First-principles data

Q: What does r²SCAN+rVV10 give for MoCl5 adsorbed on β-Si3N4(0001) with 6.0 OH and 6.0 NH per nm² (coverage 0.67 per nm², intact) (remark: not checked against measurements; the surface is metastable, as it has a lower form; a bond of the surface opens)?
A: The adsorbate binding energy E_b (more negative = stronger binding) is -1.49 eV.

Task: estimate the rev-vdW-DF2 result for RuO4 adsorbed on bare θ-TaN(0001), ending in Ta (coverage 1.12 per nm², intact) (remark: the same calculation in r2SCAN+rVV10 missed its lab check; partly dissociated, with a bond stretched by over 18%; the surface is metastable, as it has a lower form; at best metastable, as a reacted form is lower in r2SCAN+rVV10).
Answer: adsorbate binding energy E_b (more negative = stronger binding) -9.14 eV

Task: estimate the rev-vdW-DF2 result for CH3N(CH3)CHCHN(CH3)CH3/Co(0001) (remark: this method missed its lab check).
Answer: adsorption energy ΔE_ads (exothermic negative) -1.94 eV and E_form (ref. CH4(g), NH3(g), H2(g)) 4.86 eV

Task: estimate the RPBE//rev-vdW-DF2 result for O3 adsorbed on the Ru(0001) surface with 2.5 preadsorbed acetylacetonate ligands per nm² (1.59 nm² cell, acac: acetylacetonate) (remark: the same calculation in rev-vdW-DF2 missed its lab check on clean surfaces; includes a transfer of charge that depends on the cell, and is probably overstated; an adsorbed state may be short-lived; only a state on top of the layer, and a chemisorbed one may have been missed; it may split as it lands).
Answer: adsorption energy ΔE_ads (exothermic negative) -0.67 eV

Q: What does RPBE//rev-vdW-DF2 give for Al(CH3)Br2 on Al/Sc-terminated Al3Sc(111) (remark: the same calculation in rev-vdW-DF2 missed its lab check; some starts fell apart, so it may be short-lived)?
A: The adsorption energy ΔE_ads (exothermic negative) is -0.94 eV and the formation energy referenced to solid Al and gas-phase HBr, CH4 and H2 is -2.36 eV.

Q: What does r²SCAN+rVV10//rev-vdW-DF2 give for H2/Rh(211) (remark: the same calculation in rev-vdW-DF2 missed its lab check; the slab's lower magnetic state isn't used)?
A: The adsorption energy ΔE_ads (exothermic negative) is -0.75 eV.

Task: estimate the ωB97M-V//r²SCAN+rVV10 result for SiH2Cl2 on the 2×1 reconstructed Ge(100) surface terminated by one Cl per dimer atom (undissociated, 0.78 molecules/nm²) (remark: not checked against measurements).
Answer: adsorbate binding energy E_b (more negative = stronger binding) -0.30 eV

Q: What does RPA+rSE@PBEsol//r²SCAN+rVV10 give for H2O/bixbyite-In2O3(111) (clean surface) (undissociated, 0.56 molecules/nm²)?
A: The adsorbate binding energy E_b (more negative = stronger binding) is -0.88 eV.